DFT results

With PBE, we obtain for orthorhombic Ga<sub>2</sub>SiO<sub>5</sub> (space group Pnma) (under biaxial strain of -3% in the (010) plane) an energy relative to the unstrained cell of 15.88 meV/atom and a mean in-plane stress, positive in tension of -6.741 GPa.

With LDA, we obtain for tetragonal Si<sub>3</sub>C (space group P-4m2) a lowest optical phonon at the zone centre (negative if imaginary) of 191.9 cm⁻¹.